Formula  Symmetry  System  Functional  Remark  Result
CH3C* dissociation into CH3* and C* on Cu(111)  -  -  rev-vdW-DF2  -  r‡(C–C), breaking bond 2.43 Å; absolute value of the transition-state imaginary frequency, frozen slab 125 cm⁻¹; net adsorbate charge at the transition state from Bader analysis -0.66 e; zero-point energy contribution to the forward activation barrier -0.07 eV
gaseous Ti(C5Me5)(OMe)3⁻  -  doublet, anion of: trimethoxo(pentamethylcyclopentadienyl)titanium  ωB97X-D3(BJ)  -  Hirshfeld atomic charge of Ti 0.42 e; Hirshfeld charge on the pentamethylcyclopentadienyl ligand -0.37 e; lowest Hirshfeld group charge among the methoxy ligands -0.36 e; most positive Hirshfeld (stockholder) charge on a coordinated methoxy group -0.35 e; Hirshfeld atomic spin population of titanium 0.84; Hirshfeld spin population on the pentamethylcyclopentadienyl ligand 0.07
gaseous YO(OH)  -  name: hydroxooxoyttrium  ωB97M-V//ωB97X-D3(BJ)  -  weight of O-centered 2p orbitals in the vertical-ionization hole orbital 84 %; weight of Y-centered 4d orbitals in the vertical-ionization hole orbital 4 %; share of the vertical-ionization hole orbital not accounted for by the isolated atoms' occupied shells 7 %; hole-orbital RMS radius (vertical ionisation) 1.3 Å
dissociation of adsorbed SiC into C and Si adatoms on the Al-terminated RuAl(100) surface  -  -  harmonic transition-state theory on rev-vdW-DF2  this method missed its lab check on barriers  log10(k_f/s⁻¹) at 200 °C 3.0; log10(k_f/s⁻¹) at 300 °C 4.8; log10(k_f/s⁻¹) at 400 °C 6.0; log10 of the reverse rate coefficient in s⁻¹ per surface site at 300 °C, for unit coverages of the reacting species 7.3
bare Ta(110)  -  ordered monolayer of the carboxylic acid C19H38O2 (R-COOH → RCOO* + ½ H2, R = octadecyl), 4.35 molecules per nm², 1 per cell  r2SCAN+rVV10 on rev-vdW-DF2 geometries  not checked against measurements  bare-substrate work function 5.01 eV
gas-phase dissociative electron attachment e⁻ + BCl2(StBu) → BCl(StBu)⁻ + Cl  -  -  B2GP-PLYP-D3(BJ)//ωB97X-D3(BJ)  not checked against measurements  thermochemical reaction threshold ΔE(0 K) 3.93 eV
amorphous InGaZnO4 generated with a cooling rate of 270 K/ps  -  interstitial H (charge 0; as H on metal; nearest metals Zn at 1.7 Å, In at 2.1 Å, Ga at 2.7 Å, Zn at 2.8 Å and Ga at 3.0 Å)  LAK on r2SCAN geometries  not checked against measurements; a learned potential made the glass; the structure isn't a minimum in HSE06; this form is never the stable one in HSE06  root-mean-square width of the entire electron spin resonance spectrum arising from indium, gallium and hydrogen hyperfine interactions 25.6 mT; square root of the second central moment of the full EPR spectrum due to In, Ga and H hyperfine interactions without the nucleus contributing most 13.4 mT; effective fraction of the ~170-atom cell over which the spin is delocalised (participation ratio) 0.051
amorphous multicomponent oxide with In, Ga and Zn cations in a mole ratio of 1:3:2  -  Zn atom (bonded to 3 O and 1 H; to 4 O without the defect; 1.71 Å from the defect) at an O vacancy holding two H (charge 0; as two H on metals; the missing O was bonded to 2 Ga and 1 Zn; nearest metals Ga at 1.9 Å, Ga at 2.0 Å, Zn at 2.2 Å, Ga at 3.1 Å and Ga at 3.2 Å)  HSE06 on r2SCAN geometries  such values missed their lab check; a learned potential made the glass  ⁶⁷Zn quadrupole coupling C_Q (eQV_zz/h) 20.0 MHz
bare Pt(111) surface  -  one impact of a neutral 6.8 eV Xe atom, incident at 30° from the normal, on a line that passes 0.61 Å from Pt at the top and 0.42 Å from Pt 2.3 Å below the top, slab at 0 K, depths below the host's highest atom, negative above it  r2SCAN molecular dynamics  one trajectory, not a mean  net potential-energy increase ΔE_p after 118.7 fs 4.31 eV; net potential-energy increase ΔE_p after 160.2 fs 2.83 eV; net potential-energy increase ΔE_p after 196.2 fs 2.66 eV; net potential-energy increase ΔE_p after 232.2 fs 3.09 eV; net potential-energy increase ΔE_p after 268.2 fs 2.98 eV; net potential-energy increase ΔE_p after 304.2 fs 2.50 eV
bare Si(001)-2×1  -  band of the twist of SiH2 bonded to C and Ge (mixed with the rock of CH3 bonded to Si; one mode per cell) at the reacting site after the step SiH3CH3(g) → SiH2CH3* + H* (at neighbouring atoms of two dimers in one row (bare Si and bare Ge)), cell area 2.4 nm²  DFT-PBEsol  not checked against measurements; the product may have lower forms  IR intensity per cell with the field normal to the surface 0.0 km/mol
β-gallium sesquioxide  C2/m  nearest-neighbor O_i–Al_Ga pair, minimum-energy configuration at every charge state  DFT-r2SCAN  the supercell may bias an open shell's anisotropy; not checked against measurements  slope of defect formation energy vs. (001) biaxial tensile strain, charge state +1, Fermi level at VBM -89 meV/%; dE_f/dε (uniaxial stress ∥ [100], tensile ε > 0, q = +1, E_F = E_VBM) -2 meV/%
Ga-doped, O-deficient anatase TiO2 (2 Ga_Ti + 1 V_O in 16 f.u.)  -  minimum-energy configuration among those examined, no residual stress, sp. gr. P2/m, anatase parent-cell axes (a ≤ b)  PBEsol on r2SCAN+rVV10 geometries  not checked against measurements; its symmetry isn't settled  site-averaged aa component of the Ti Born effective charge tensor 6.30 e; mean titanium dynamical effective charge along the b axis 6.04 e; average c-axis Born charge of titanium 5.53 e; site-averaged aa component of the Ga Born effective charge tensor 4.11 e; mean gallium dynamical effective charge along the b axis 2.80 e; average c-axis Born charge of gallium 3.80 e
Al3O3N (amorphous)  -  reaction Al-N + H2O → Al-OH + H-N of one molecule with one Al-N bond, at one 1.87 Å Al–N bond selected for a low transition-state energy, attacked Al coordinated by 2 O and 2 N, leaving N by 4 Al at 82°, 110° and 156° to that bond  r2SCAN on r2SCAN+rVV10 geometries  barely checked against measurements; a learned potential made the glass; probably about 0.2 eV too low, to judge by coupled cluster on molecules; the search is unsure in glasses with a metal  transition-state energy relative to the gas-phase molecule and pristine glass 0.54 eV
aqueous [VOF3(H2O)]⁻  -  distorted trigonal bipyramidal, doublet  B3LYP-D4/C-PCM with no outer waters  -  O–H distance for the bond involving the most positive hydrogen atom 0.972 Å; zero-point energy 87.5 kJ mol⁻¹; vanadium coordination number (CN) 5
CrP2  C2/m  r2SCAN structure, axes b < c < a  r2SCAN + Boltzmann transport with a constant mean free path  this method missed its lab check; a component's sign depends on the scattering that is assumed; the bands' parts of the mean Hall coefficient nearly cancel, so unequal scattering could change even its sign; so anisotropic that a polycrystal's value can lie far from the mean  orientation-averaged normal Hall coefficient at 295 K (low field, negative for n-type conduction) -0.138 ×10⁻¹⁰ m³/C
amorphous SiOCN with 11 at.% H (Si40O40N18C10H14 model)  -  reaction Si-C + NH3 → Si-NH2 + H-C of one molecule with one Si-C bond, one representative 1.86 Å bond forming angles of 109°, 110° and 112° at C, with 2 O, 1 N and 1 C substituents on the attacked Si and 2 H and 2 Si on the leaving C  transition-state theory on r2SCAN+rVV10  not checked against measurements; the glass is a bond-switching model; may be several orders of magnitude too high; no tunnelling or back reaction  log₁₀ k (k in s⁻¹, from the reactant complex, 25 °C) -28.5; log10 of the reaction rate per bond in s⁻¹ at 25 °C, in equilibrium with the gas at 1 bar -28.6
near-interface As dangling bond backed by Al, Ga and In (one each) in an Al2O3 on As-terminated In0.5Ga0.5As(001) stack  -  interface 2: In0.5Ga0.5As(001)/Al2O3, lower In0.5Ga0.5As face, As termination, 0.8 Å into In0.5Ga0.5As  TASK  one site in one model; a metastable level in HSE06; the defect moves or rebonds away from this site; the carrier is trapped on other atoms nearby; the same calculation in HSE06 failed its lab check on Si and SiC  E_t − E_v (+1/0), In0.5Ga0.5As 0.35 eV
NiAl (nickel monoaluminide)  Pm-3m  Br bound to the Ni vacancy, Br neighbouring 8 Al and 6 Ni, vacancy creation included, Br from HBr precursor giving off H2, Ni removed to its elemental phase  DFT-r2SCAN  not checked against measurements  solution energy E_sol excluding zero-point energy 5.58 eV; dissolution energy including zero-point vibrational energy 5.57 eV
the reaction Al(C2H5)2(acac)* → Al(C2H5)(acac)* + C2H5* on Al/Rh-terminated RhAl(110)  -  acac: acetylacetonate  rev-vdW-DF2  this method puts whole depositions too far uphill  energy of reaction with all species adsorbed separately -0.39 eV
formation of cyclo[CH2CH2CH2CHCHCH]* and H* from cyclo[CH2CH2CH2CH2CHCH]* on the W(110) facet  -  -  r2SCAN+rVV10//rev-vdW-DF2  not checked against measurements  energy of reaction with all species adsorbed separately -0.61 eV
anatase TiO2 with 1 Sb for Ti and 1 N for O in 8 formula units  -  lowest arrangement found, stress-free, space group Cm, the ideal anatase cell's axes a ≤ b  DFT-PBEsol  the same calculation in r2SCAN+rVV10 missed its lab check  soft-mode frequency along the a axis 147 cm⁻¹; ω_soft (E ∥ b) 241 cm⁻¹; soft-mode frequency along the c axis 308 cm⁻¹; soft-mode share of the a-axis lattice permittivity 0.11; relative contribution of the soft mode to the lattice dielectric constant along b 0.10; c-axis soft-mode contribution normalized to the c-axis ionic dielectric constant 0.27
germanium-doped ZrO2, antipolar orthorhombic phase (Pbca), dopant concentration 18.8% of cation sites  -  cell and ions relaxed to zero stress, single Zr26Ge6O64 SQS cell  r2SCAN+rVV10  -  mean Bader net atomic charge on germanium 2.52 e; mean Bader net atomic charge on zirconium 2.69 e; mean Bader net atomic charge on oxygen -1.33 e
one Mo atom on a free-standing octahedral (1T) SnS2 monolayer missing one S atom from the upper face and a nearest S atom from the lower face  -  -  RPBE on r2SCAN+rVV10 geometries  the same calculation in r2SCAN+rVV10 missed its lab check; a lower state that displaces an atom of the sheet isn't counted  E_b at the lowest-energy site, relative to the free atom (positive = bound) 4.50 eV; energy of the most strongly bound site measured from the adatom state on the pristine sheet -0.84 eV
β-phase Si3N4 (0001) surface functionalized with NH2 at 6.0 groups/nm² and NH at 6.0 groups/nm²  -  etch step (*N)2SiF2 + H2S(g) → (*N)SiF2(SH) + *NH (H2S breaking the Si-N back bond; once the site has reacted with 1 HF; the site also has a dative bond to *NH2), 1.50 nm² surface cell  HSE06-D3(BJ)//r2SCAN+rVV10  r2SCAN+rVV10 missed its lab check on barriers  intrinsic activation barrier (referenced to the adsorbed reactants) 2.97 eV; saddle-point energy relative to the separated-reactant asymptote 2.54 eV; E_a,rev 2.46 eV
TiO2/GeO2 superlattice (rutile phase, (001) stacking)  -  1 and 3 cation planes in turn, stress-free, space group Cmmm, the ideal rutile cell's axes a ≤ b  DFT (LDA)  not checked against measurements  unit-cell dimension a 4.426 Å; lattice constant b 4.426 Å; unit cell parameter c 2.887 Å; V/f.u. 28.29 Å³; maximum angular distortion of the unit cell from 90° 0.3 degrees
a-MoO3 surface (4.1 OH nm⁻²) representing the native oxide of molybdenum  -  MoCl5 adsorbed on a full inhibitor layer of ethanol (bound by EtOH + OH* → C2H5O* + H2O; 3.4 per nm²), less one molecule per cell,, surface cell area 1.46 nm², p = 10 Pa  transition-state theory on r2SCAN+rVV10  not checked against measurements; one patch of a glass that a learned potential made; with estimated vibrations  log10 θ_mol,eq (fractional, non-reactive) at 400 °C -2.8
reaction Cu(hfac)(vtms)(g) + 3 AlH3(N(CH3)3)(g) → CuAl2(s) + AlH2(hfac)(g) + vtms(g) + 3 N(CH3)3(g) + 7/2 H2(g)  -  hfac: hexafluoroacetylacetonate, vtms: vinyltrimethylsilane, SiC5H12  rev-vdW-DF2  this method missed its lab check, putting depositions too far uphill  ZPE-uncorrected reaction energy (electronic energies only) -1.43 eV; Gibbs free energy change at 200 °C for gaseous reactants and products each at 1 bar -4.45 eV; Gibbs free energy change at 300 °C for gaseous reactants and products each at 1 bar -5.03 eV; Gibbs free energy change at 400 °C for gaseous reactants and products each at 1 bar -5.61 eV
α-aluminum(III) oxide  R-3c  nearest-neighbor H_i–Ge_Al pair, charge +1, spin 1/2, about C1 symmetry, nucleus: Ge with 5 O at 1.82 to 2.14 Å, part of the defect and with the most spin  DFT-HSE06  this charge is never the stable one; the isotropic part lacks core polarization  smallest-magnitude principal value of the ⁷³Ge hyperfine tensor -1405 MHz; ⁷³Ge principal hyperfine coupling constant of intermediate magnitude -1406 MHz; ⁷³Ge principal hyperfine coupling constant (largest in magnitude) -1428 MHz
the gas-phase oxidative addition Ni(PF3)3 + SiH2Cl2 → NiH(SiHCl2)(PF3)3  -  -  collision-limit rate theory on ωB97M-V//ωB97X-D3(BJ)  this method missed its lab check on rates; no saddle was found, and the real rate may be far lower; may be far slower at low pressure; the bond is only partly broken in the product  log10 of an upper limit on the reaction probability per collision at 300 °C in the high-pressure limit -0.3; log10 of an upper limit on the reaction probability per collision at 400 °C in the high-pressure limit -0.9
CoSi2 (cobalt disilicide)  Fm-3m  freestanding nanowire (growth direction [100], diameter 1.04 nm), 36 atoms/cell, cell formula Co12Si24, 300 K, I ∥ wire axis  PBEsol on rescaled r2SCAN geometries  not checked against measurements  ballistic conductance 4.77 G₀; area-normalized ballistic conductance 0.436 ×10¹⁵ S/m²; (G_bal/A)/(G_bal/A)_bulk 0.542; CRTA conductivity divided by the bulk value at identical τ 0.188; percentage of ballistic conductance carried by majority-spin electrons 46 %
Zn and Si co-doped wurtzite GaN (16.7% and 16.7% of cation sites, respectively)  -  (0001)-oriented film at 0% biaxial strain, single Ga32Zn8Si8N48 special quasirandom structure, monodomain  r2SCAN+rVV10  not checked against measurements  stiffness matrix element C11 357 GPa; stiffness matrix element C12 135 GPa; stiffness matrix element C13 101 GPa; stiffness matrix element C33 395 GPa; stiffness matrix element C44 95 GPa
Cl⁻ formation from gaseous NiOCl by electron-induced ion-pair dissociation, leaving NiO⁺  -  -  r2SCAN-D4//ωB97X-D3(BJ)  not checked against measurements  thermochemical reaction threshold ΔE(0 K) 9.48 eV